Simulation summary

Within r2SCAN+rVV10, Cs2PbSnI6 [P4/mmm] is found to have an energy of formation of -1.09 eV per atom.
Zr6MnGe2 [No. 189] was studied in r²SCAN, where its energy of formation equals -0.50 eV per atom.
Ta2Zn3Al3 [Pmmm] was studied in r²SCAN, where its energy of formation equals -0.21 eV per atom.
Within r²SCAN, Ca2SnS3 [No. 71] is found to have an energy of formation of -1.75 eV per atom.
Cm3SbO7 [No. 63] was studied in r²SCAN, where its energy of formation equals -3.00 eV per atom.
Y2CoRhZn [Imm2] was studied in r²SCAN, where its energy of formation equals -0.48 eV per atom.
YAgGa [No. 187] was studied in r²SCAN, where its energy of formation equals -0.56 eV per atom.
MgIrPdGa [No. 47] was studied in r²SCAN, where its energy of formation equals -0.62 eV per atom.
ScAu2Ge [No. 63] was studied in r²SCAN, where its energy of formation equals -0.55 eV per atom.
Hf2CuC [No. 63] was studied in r²SCAN, where its energy of formation equals -0.60 eV per atom.
ZnBeTe2 [Pmc21] was studied in r2SCAN+rVV10, where its energy of formation equals -0.48 eV per atom.
Within r²SCAN, Ni14RhPt [No. 38] is found to have an energy of formation of 0.01 eV per atom.
Within r2SCAN+U, CaCrAmO4 [No. 2] is found to have an energy of formation of -2.96 eV per atom.
Within r²SCAN, Mn5PdPt4 [No. 47] is found to have an energy of formation of -0.72 eV per atom.
TlPuWO6 [Imma] was studied in r2SCAN+U, where its energy of formation equals -2.26 eV per atom.
Within r²SCAN, MnFe6Co2 [C2/m] is found to have an energy of formation of -0.05 eV per atom.